We ran r2SCAN+rVV10 on Fm-3m Rh(111) on Fm-3m NaI(110), fit 4 and found that its shortest interatomic distance across the interface is 2.69 Å and its interface dipole is 1.62 eV.
When Fd-3m Ge(100) on Fd-3m Si(100), fit 2 is calculated with r2SCAN+rVV10, the shortest interatomic distance across the interface is 2.38 Å and the interface dipole is -0.189 eV.
When B2 LiTl (100) deposited on tetragonal tribarium silicate (001) is calculated with r2SCAN+rVV10, the shortest interatomic distance across the interface is 1.82 Å and the interface dipole is 2.69 eV.
We ran r2SCAN+rVV10 on hexagonal niobium diselenide (0001) deposited on K2NiF4-type Ba$_{2}$ZrS$_{4}$ (001) and found that its shortest interatomic distance across the interface is 3.22 Å and its interface dipole is 1.29 eV.
We ran r2SCAN+rVV10 on B32 LiGa (100) deposited on orthorhombic PtGeSe (010) and found that its shortest interatomic distance across the interface is 2.42 Å and its interface dipole is -1.73 eV.
When Fm-3m CoSi2(111) on Fdd2 Ba3P4(010) is calculated with r2SCAN+rVV10, the shortest interatomic distance across the interface is 2.32 Å and the interface dipole is 2.21 eV.
When cubic carbon (110) deposited on half-Heusler HoNiSb (110) is calculated with r2SCAN+rVV10, the shortest interatomic distance across the interface is 2.08 Å.
When orthorhombic iridium monosilicide (011) deposited on tetragonal tin dioxide (101) is calculated with r2SCAN+rVV10, the shortest interatomic distance across the interface is 1.66 Å and the interface dipole is -0.978 eV.
We ran r2SCAN+rVV10 on trigonal AgScSe$_{2}$ (10$\bar{1}$4) deposited on cubic silicon (100), lattice match 3 and found that its shortest interatomic distance across the interface is 2.42 Å.
When hexagonal titanium (0001) deposited on tetragonal Ba$_{4}$As$_{2}$O (001) is calculated with r2SCAN+rVV10, the shortest interatomic distance across the interface is 2.62 Å and the interface dipole is 2.57 eV.
We ran r2SCAN+rVV10 on face-centered cubic platinum (110) deposited on tetragonal zinc cyanamide (110) and found that its shortest interatomic distance across the interface is 2.09 Å and its interface dipole is 0.151 eV.
When face-centered cubic silver (111) deposited on rhombohedral RbLuSe$_{2}$ (10$\bar{1}$4) is calculated with r2SCAN+rVV10, the shortest interatomic distance across the interface is 2.81 Å and the interface dipole is 1.54 eV.
We ran r2SCAN+rVV10 on tetragonal lanthanum oxychloride (001) deposited on cubic silicon (100) and found that its shortest interatomic distance across the interface is 2.35 Å and its interface dipole is -0.815 eV.
We ran r2SCAN+rVV10 on cubic zirconium dodecaboride (100) deposited on orthorhombic NdRhO$_{3}$ (100) and found that its shortest interatomic distance across the interface is 1.43 Å and its interface dipole is -0.0803 eV.
We ran r2SCAN+rVV10 on tetragonal InGaAs$_{2}$ (001) [zincblende (100)] deposited on cubic silicon (100) and found that its shortest interatomic distance across the interface is 2.41 Å and its interface dipole is -0.840 eV.
When trigonal nickel ditelluride (0001) deposited on monoclinic yttrium tantalate (010) is calculated with r2SCAN+rVV10, the shortest interatomic distance across the interface is 3.05 Å and the interface dipole is -0.316 eV.